First-principles data

- alpha-sodium thioantimonate: DFT (r2SCAN) m_e* 1.10 m0